interstitial H near the interface of SiO2 on 4H-SiC(1-100) (0.1 Å into the 4H-SiC from interface 1, bonded to 1 O at charge +1, bonded to 1 O at charge -1, Fermi level at the VBM of 4H-SiC, against H2 molecules) was studied in DFT (r2SCAN) (remark: one site in one model; the H stays a proton, with its electrons on the stack's own atoms; its depth differs with its charge; not checked against measurements), where its formation energy for a defect charge of -1 equals 2.82 eV. a single Ru adatom on Ru(0001) with a 3:1 Ru:Ti mixed surface layer was studied in r2SCAN+rVV10 (remark: this method missed its lab check on metal adatoms; the added element's arrangement is assumed), where its Eb of the adatom relative to the free atom (negative = bound) equals -5.684 eV. V2AlC MAX phase [P63/mmc] (averaged over orientations, single crystal with fully diffuse surfaces) was studied in RPBE + a Boltzmann size-effect model (remark: not checked against measurements; its bulk resistivity comes from a calculation that missed its lab check), where its ρ_film (5 nm, 295 K) equals 45.1 uOhm cm, its ρ_film (10 nm, 295 K) equals 36.1 uOhm cm, its ρ_film (20 nm, 295 K) equals 31.5 uOhm cm and its ρ_film (50 nm, 295 K) equals 28.9 uOhm cm. the gas-phase reaction WF5(SH) → WF5 + SH was studied in a collision-limit estimate on ωB97M(2)//PBE0-D3(BJ) (remark: not checked against measurements), where its log10 of the upper limit to the high-pressure-limit rate constant (s⁻¹) at 200 °C equals -7.6, its log10 of the upper limit to the high-pressure-limit rate constant (s⁻¹) at 300 °C equals -3.1 and its log10 of the upper limit to the high-pressure-limit rate constant (s⁻¹) at 400 °C equals 0.0. Within transition-state theory on RPBE, a single Ir adatom at a close-packed step of fcc Co(100) (remark: the same calculation in r2SCAN+rVV10 missed its lab check on barriers; the adatom is metastable, as it's lower once it enters or rearranges the surface) is found to have a per-path rate constant for adatom hopping on the terrace at 25 °C of 1.4e-05 s⁻¹, a per-path rate constant for adatom hopping on the terrace at 100 °C of 0.040 s⁻¹, a per-path rate constant for adatom hopping on the terrace at 250 °C of 350 s⁻¹ and a per-path rate constant for adatom hopping on the terrace at 400 °C of 53000 s⁻¹. Within B3LYP-D4/C-PCM, the fifth intermediate in the aqueous cleavage of the Si-N bond of Si(NH2)2F-NHSiH3 (a cluster model of silicon nitride) by water (helped by H2SO4) (3 further explicit waters, etchant at 1 mol/L, its parts already together, associative path; at this point: adduct) is found to have a Si-N bond distance (bond to the leaving group) of 1.936 Å. Within HSE06 on r2SCAN geometries, a Zn atom (bonded to 4 O; 3.98 Å from the defect) at an O vacancy holding two H (charge +2; as one H on metal and a hydroxyl; the missing O was bonded to 3 In and 1 Ga; nearest metals Ga at 1.8 Å, In at 2.3 Å, In at 2.5 Å, In at 2.5 Å and Ga at 3.6 Å) in a-In–Ga–Zn–O with cation ratio In:Ga:Zn = 2:1:2 (remark: such values missed their lab check; a learned potential made the glass) is found to have a ⁶⁷Zn quadrupolar coupling constant C_Q of 23.1 MHz. Within CCSD(T)//PBE0-D3(BJ), the gas-phase reaction P(NEt2)3 → PH(NEt2)2 + EtN=CHMe (remark: not checked against measurements) is found to have a ΔH‡_298K for a single step of 259.2 kJ/mol. the gas-phase ion-pair formation e⁻ + Te(NMe2)(OH) → Te(NMe2)⁺ + OH⁻ + e⁻ was studied in ωB97M-V//ωB97X-D3(BJ) (remark: not checked against measurements; spin-contaminated), where its 0 K thermochemical threshold energy equals 8.52 eV. Within DFT (PBEsol), B2 ScAl [Pm-3m] (remark: not checked against measurements) is found to have an EPC constant λ of 0.167, a transport EPC constant λtr of 0.187 and a logarithmic average phonon frequency ω_log of 18.4 meV. Within DFT (PBEsol), wurtzite AlN alloyed with In at 33.3% of the cation sites ((0001) film, equibiaxial strain 0%, one SQS realization, cell contents Al32In16N48) (remark: the same calculation in r2SCAN+rVV10 missed its lab check) is found to have an ε∞,⊥ of 5.48 and an ε∞ parallel to c of 5.75. the gas-phase dissociative ionization e⁻ + Hmmp → CH3OCH2C(CH3)OH + CH3⁺ + 2 e⁻ (parent molecule: 1-methoxy-2-methyl-2-propanol) was studied in B2GP-PLYP-D3(BJ)//ωB97X-D3(BJ) (remark: this method's mean absolute error is over its lab check's limit), where its 0 K thermochemical threshold energy equals 13.30 eV. The reaction SiMe2(nBu)(NMe2) → C8H20NSi* + H* (by C-H scission; SiMe2(nBu)(NMe2) = butyl(dimethylamino)dimethylsilane) on clean (111) surface of copper (surface cell area 1.48 nm²) was studied in optB88-vdW//r2SCAN+rVV10 (remark: not checked against measurements), where its reaction energy with the products still adsorbed and the surface annealed, referenced to the separated reactants equals -0.48 eV. Within RPBE//rev-vdW-DF2, Al(C2H5)Cl2 adsorbed on Al-terminated γ-TiAl(110) (remark: the same calculation in rev-vdW-DF2 missed its lab check) is found to have a chemisorption or physisorption energy (negative if bound) of -0.96 eV and an E_f (vs. Al(s), CH4(g), HCl(g), H2(g)) of -1.45 eV. The reaction P-O + NH3 → P-NH2 + H-O of one molecule with one P-O bond in amorphous phosphosilicate with a 1:8 phosphorus-to-silicon atom ratio (represented by Si32P4O74) (for cleavage of one 1.59 Å bond selected for a low transition-state energy, where the attacked P has 4 O neighbors and the departing O has 2 P neighbors, with an P–O–P angle of 132°) was studied in r2SCAN+rVV10 (remark: this method missed its lab check on reaction energies; the glass is a bond-switching model), where its ΔG of reaction at 25 °C, 1 bar per gas equals 0.47 eV, its ΔG of reaction at 400 °C, 1 bar per gas equals 1.12 eV and its ΔG of reaction at 900 °C, 1 bar per gas equals 1.94 eV. Within scalar-relativistic CCSD(T), an isolated pair of neutral Si and Ni atoms (lowest electronic state found, head-on collision, by centre-of-mass energy) (remark: not checked against measurements) is found to have an apsis of the collision at 3000 eV of 0.3039 Å. Within r2SCAN+rVV10, a 2-atom Pt cluster on bare GaN(10-10) (lowest form found, unreacted with the surface) (remark: this method missed its lab check) is found to have an energy per atom to break the cluster up completely into isolated adatoms on the surface of 0.32 eV, an E_(N−1) + E1 − EN (adsorbed clusters and isolated adatom) of 0.64 eV, an energy per atom relative to the bulk metal of 1.71 eV and an average energy per atom needed to remove all atoms of the cluster from the surface to vacuum as free atoms of 4.40 eV. Within rev-vdW-DF2, the reaction SiCl2I* → SiCl2* + I* on Si-terminated PtSi(011) (axes b < a < c) (remark: not checked against measurements) is found to have a surface reaction energy ΔE, each adsorbate in its own cell of -0.43 eV. the gas-phase dissociative ionization e⁻ + ZrF(OH)2 → ZrF(OH) + OH⁺ + 2 e⁻ was studied in CCSD(T)//ωB97X-D3(BJ) (remark: not checked against measurements; a ground state's spin is unsure), where its 0 K thermochemical threshold energy equals 18.73 eV. Within HSE06 on r2SCAN+rVV10 geometries, a suspended 12-cation-layer-thick TiO2 membrane cut parallel to the (110) plane of anatase (I41/amd) (1 H2O(ads) per side per cell, cell area 25 Å²) (remark: this method missed its lab check; sensitive to the arrangement of H; the k-mesh can miss a band edge) is found to have an ionization energy from the bulk VBM averaged over both surfaces of 8.69 eV. An unsupported Ø 0.61 nm nanowire with [110] axial orientation, made of NZr [Fm-3m, No. 225] (8-atom Zr4N4 repeat unit) was studied in RPBE on rescaled r2SCAN geometries (remark: this method missed its lab check on elements' work functions; counted from a Fermi level inside its gap), where its Φ equals 3.15 eV. Within r2SCAN+rVV10, ferroelectric orthorhombic (Pca2_1) Hf0.25Zr0.75O2 with 1.56% uncompensated oxygen vacancies (per O site) (fully relaxed (zero stress), one Zr24Hf8O63 SQS realization, single ferroelectric domain, Voigt axes 1 ∥ long lattice vector and 3 ∥ P counted from fluorite) is found to have an electronic (clamped-ion) part of the piezoelectric coefficient e33 of 0.65 C/m2, an internal-strain contribution to the piezoelectric constant e33 of -2.44 C/m2 and an elastic constant C33 without internal-strain relaxation of 421 GPa. Within PBEsol + Boltzmann transport with a constant relaxation time, As2CaRu2 [I4/mmm, No. 139] (r²SCAN geometry) (remark: the same calculation in r2SCAN missed its lab check on Hall coefficients for a constant mean free path) is found to have an ordinary Hall coefficient R0 at 295 K in a weak field parallel to a (negative for electron-like carriers) of 3.85 ×10⁻¹⁰ m³/C, a low-field ordinary Hall coefficient RH at 295 K for B ∥ c of -1.73 ×10⁻¹⁰ m³/C and a direction-averaged initial slope dρ_H/dB of the ordinary Hall resistivity at 295 K (negative if electron-like) of 1.99 ×10⁻¹⁰ m³/C. One HF molecule in amorphous Si28B6P4O75 (BPSG, 3 B : 2 P : 14 Si) (bottleneck ring of one model cell (5 Si, 1 B, 1 P, 7 O), center-to-nearest-atom distance 2.23 Å in the undisturbed glass, minimum contact distance 1.66 Å (H···O)) was studied in r2SCAN on r2SCAN+rVV10 geometries (remark: not checked against measurements; the glass is a bond-switching model; for the intact gas, which may also react with the glass), where its permeation activation energy EP (maximum along the most favorable pathway through the glass, measured from the free gas) equals -0.01 eV and its bottleneck energy of the easiest diffusion path through the glass, relative to the most stable site equals 0.58 eV. The (0001) lamella of four cubic-stacked layers in BeO [P63mc, No. 186] (for the two interfaces together) was studied in PBEsol on r2SCAN geometries, where its change in electron potential energy across the fault in the direction of the cation face equals -0.543 eV. Within DFT (r2SCAN), interstitial H at the coincidence interface of C54 TiSi2(001) with Si-terminated 3C-SiC(111) (one solute atom per 0.59 nm², matched at 3:7 surface cells, rotated by 10.7°, SiC strained by 1.6% and 1%, with a the shortest axis and c the longest) (remark: this method missed its lab check; an idealized interface, with no sites tried inside the SiC; includes a transfer of charge that parted faces wouldn't have) is found to have a change in Griffith work of interfacial separation per solute atom (Rice-Wang, negative if embrittling), solute on the SiC fracture surface of -1.78 eV and a W_sep(segregated) − W_sep(clean) per unit area, solute on the SiC fracture surface of -0.48 J/m². Within r2SCAN ΔSCF on r2SCAN+rVV10 geometries, a surface Co atom (bonded to 7 Si, and to Cl of the adsorbate; 0.5 Å below the adsorbate-free surface's top heavy atom) beside reacted SiMeCl3 (split into CH3Cl2Si (on Co and Si) and Cl (on Co and Si)) on bare CoSi2(111), ending in a Si-Co-Si trilayer (coverage 0.91 per nm²) (remark: its lab check passed, but had no case like this; its calibration, in a metal, may not carry over; other products may be lower) is found to have a Co 2p3/2 binding energy (referenced to the Fermi level, calibrated to one measured line) of 778.29 eV. the reaction Ti(CH3NCH2)(N(CH3)2)2(Cp)* → Ti(N(CH3)2)2(Cp)* + CH3NCH2* on Al-terminated Al3Ti(110) was studied in harmonic transition-state theory on optB88-vdW//rev-vdW-DF2 (remark: the same calculation in rev-vdW-DF2 missed its lab check on barriers), where its log10 k_fwd (s⁻¹) at 200 °C equals 6.7, its log10 k_fwd (s⁻¹) at 300 °C equals 7.7, its log10 k_fwd (s⁻¹) at 400 °C equals 8.4 and its 300 °C reverse rate constant per site at unit coverages, log10(k/s⁻¹) equals -0.7. Within r2SCAN ΔSCF on r2SCAN+rVV10 geometries, an Al atom (bonded to 3 C, and to 2 Ni and Al of the surface) of intact adsorbed AlEt3 on clean NiAl(110) surface (surface coverage 1.08 nm⁻²) (remark: its lab check passed, but had no case like this) is found to have an Al 2p3/2 binding energy shift relative to the substrate peak of -0.14 eV, an initial-state term of ΔEB(Al 2p3/2) relative to the substrate line of -0.66 eV and a final-state component of the Al 2p3/2 CLS (referenced to the substrate line) of 0.52 eV. gaseous BMe3(PH3) (name: trimethyl(phosphine)boron) was studied in ωB97M-V//ωB97X-D3(BJ) (remark: not checked against measurements; the ion is at best metastable), where its VDE (fragmented anion, loosely held together) equals 2.14 eV. Si on N's site in wurtzite AlN [P63mc] (charge 0, spin 1/2, about C1 symmetry, nucleus: Al with 4 N at 1.87 to 1.90 Å, 4.84 Å from the atom with the most spin, mean of 2 alike) was studied in r2SCAN on HSE06 geometries (remark: rough, as it's sensitive to the k-mesh; the isotropic part lacks core polarization), where its a_iso(²⁷Al) equals 7.48 MHz and its ²⁷Al anisotropic hyperfine constant b (A∥ = a + 2b) equals 1.79 MHz. the reaction RhH(PF3)4(g) + AlH3(N(CH3)3)(g) → RhAl(s) + N(CH3)3(g) + 4 PF3(g) + 2 H2(g) was studied in optB88-vdW//rev-vdW-DF2 (remark: this method missed its lab check, putting depositions too far uphill), where its electronic energy change of the reaction, ΔE equals -0.08 eV, its ΔG_rxn (200 °C, each gas at 1 bar) equals -3.77 eV, its ΔG_rxn (300 °C, each gas at 1 bar) equals -4.46 eV and its ΔG_rxn (400 °C, each gas at 1 bar) equals -5.15 eV.